Computed values

Zr2NiIr (Pmn21) / DFT-r2SCAN / imaginary part of the interband dielectric function at 0.5 eV: 70 / imaginary part of the interband dielectric function at 0.75 eV: 50 / imaginary part of the interband dielectric function at 1 eV: 38 / imaginary part of the interband dielectric function at 1.25 eV: 28 / imaginary part of the interband dielectric function at 1.5 eV: 28 / imaginary part of the interband dielectric function at 2 eV: 24
Ti$_2$TaB (Cmcm) / DFT-r2SCAN / imaginary part of the interband dielectric function at 3 eV: 17 / imaginary part of the interband dielectric function at 5 eV: 11
Pd$_7$InSn$_2$ (I4/mmm) / DFT-r2SCAN / imaginary part of the interband dielectric function at 0.5 eV: 84 / imaginary part of the interband dielectric function at 0.75 eV: 27 / imaginary part of the interband dielectric function at 1 eV: 23 / imaginary part of the interband dielectric function at 1.25 eV: 24 / imaginary part of the interband dielectric function at 1.5 eV: 24 / imaginary part of the interband dielectric function at 2 eV: 18
YRhGa (Pnma) / DFT-r2SCAN / imaginary part of the interband dielectric function at 0.5 eV: 55 / imaginary part of the interband dielectric function at 0.75 eV: 51 / imaginary part of the interband dielectric function at 1 eV: 44 / imaginary part of the interband dielectric function at 1.25 eV: 29 / imaginary part of the interband dielectric function at 1.5 eV: 21 / imaginary part of the interband dielectric function at 2 eV: 17
WNi2Rh (Pmmn) / DFT-r2SCAN / imaginary part of the interband dielectric function at 0.5 eV: 50 / imaginary part of the interband dielectric function at 0.75 eV: 46 / imaginary part of the interband dielectric function at 1 eV: 39 / imaginary part of the interband dielectric function at 1.25 eV: 42 / imaginary part of the interband dielectric function at 1.5 eV: 42 / imaginary part of the interband dielectric function at 2 eV: 44
ScNiRuIn (Pmmm) / DFT-r2SCAN / imaginary part of the interband dielectric function at 3 eV: 12 / imaginary part of the interband dielectric function at 5 eV: 9.8
HfCoPdGa (F$\bar{4}$3m) / DFT-r2SCAN / imaginary part of the interband dielectric function at 3 eV: 13 / imaginary part of the interband dielectric function at 5 eV: 15
TiCuSi$_2$ (I4/mmm) / DFT-r2SCAN / imaginary part of the interband dielectric function at 3 eV: 19 / imaginary part of the interband dielectric function at 5 eV: 12
Tb$_2$Pd$_2$Pb (P4/mbm) / DFT-r2SCAN / imaginary part of the interband dielectric function at 0.5 eV: 50 / imaginary part of the interband dielectric function at 0.75 eV: 48 / imaginary part of the interband dielectric function at 1 eV: 37 / imaginary part of the interband dielectric function at 1.25 eV: 22 / imaginary part of the interband dielectric function at 1.5 eV: 17 / imaginary part of the interband dielectric function at 2 eV: 17
Sr$_2$NiCu$_3$Sn$_4$ (P$\bar{4}$m2) / DFT-r2SCAN / imaginary part of the interband dielectric function at 3 eV: 9.4 / imaginary part of the interband dielectric function at 5 eV: 6.9
Rh$_2$Te (P$\bar{6}$2m) / DFT-r2SCAN / imaginary part of the interband dielectric function at 0.5 eV: 33 / imaginary part of the interband dielectric function at 0.75 eV: 29 / imaginary part of the interband dielectric function at 1 eV: 26 / imaginary part of the interband dielectric function at 1.25 eV: 30 / imaginary part of the interband dielectric function at 1.5 eV: 38 / imaginary part of the interband dielectric function at 2 eV: 20
CaAu8Sn3 (R3m) / DFT-r2SCAN / imaginary part of the interband dielectric function at 3 eV: 13 / imaginary part of the interband dielectric function at 5 eV: 6.0
CeZn11 (I41/amd) / DFT-r2SCAN / imaginary part of the interband dielectric function at 0.5 eV: 79 / imaginary part of the interband dielectric function at 0.75 eV: 53 / imaginary part of the interband dielectric function at 1 eV: 39 / imaginary part of the interband dielectric function at 1.25 eV: 42 / imaginary part of the interband dielectric function at 1.5 eV: 49 / imaginary part of the interband dielectric function at 2 eV: 36
Ca6RhAg2 (P-62m) / DFT-r2SCAN / imaginary part of the interband dielectric function at 3 eV: 4.9 / imaginary part of the interband dielectric function at 5 eV: 2.6
CaIrAuGa$_2$ (P4/nmm) / DFT-r2SCAN / imaginary part of the interband dielectric function at 3 eV: 6.9 / imaginary part of the interband dielectric function at 5 eV: 5.9
ZnIn$_2$ (Fm$\bar{3}$m) / DFT-r2SCAN / imaginary part of the interband dielectric function at 3 eV: 11 / imaginary part of the interband dielectric function at 5 eV: 1.8